Within revPBE, scheelite-type hafnium germanate is found to have a calculated bandgap of 3.75 eV.

Cd3Al2SnO8 (Cm) was studied in MACE-MPA-0 (machine-learned potential) (remark: without LO-TO splitting), where its highest phonon wavenumber at q = 0 (without LO–TO splitting) equals 649 cm-1.